Within r2SCAN+rVV10, Hg2ZnS3 (Cmc2_1) is found to have a magnetic moment of 0.00 μB/atom. Within r2SCAN+rVV10, DyAl3C3 (R3m) (remark: 4f moments left out) is found to have a magnetic moment of 0.00 μB/atom. Within HSE06 hybrid DFT, Ca2GaPN4 (I-4) is found to have a magnetic moment of 0.00 μB/atom. Within r2SCAN meta-GGA, Hf16Ti6IrAsO48 (Cmmm) is found to have a magnetic moment of 0.00 μB/atom. ZnTiN2 (Pmc21) was studied in r2SCAN+rVV10, where its magnetic moment equals 0.00 μB/atom. Within r2SCAN+rVV10, Ga3AsS3 (Cmc21) is found to have a magnetic moment of 0.00 μB/atom. Within GGA-PBEsol, NaCo3O6 (C2/m) (remark: the magnetic order is undecided) is found to have a magnetic moment of 0.00 μB/atom. Within r2SCAN meta-GGA, MgGa2O4 (magnesium gallate) (Pnma) is found to have a magnetic moment of 0.00 μB/atom. Within r2SCAN meta-GGA, Ba2TeSe5 (Pmmn) is found to have a magnetic moment of 0.00 μB/atom. Hg2Al2C (R-3m) was studied in r2SCAN meta-GGA, where its magnetic moment equals 0.00 μB/atom. La2TiN3 (C2/c) was studied in r2SCAN meta-GGA, where its magnetic moment equals 0.00 μB/atom. BaPbTe2 (R-3m) was studied in HSEsol, where its magnetic moment equals 0.00 μB/atom.